Simulation summary

Within DFT (PBEsol), the O interstitial at the (110) twin boundary of MnP-type NiSi (solute coverage 1.47 atoms/nm²) (remark: not checked against measurements) is found to have a ΔE_seg, most stable site, referenced to the like site in bulk NiSi (negative for binding) of -0.69 eV.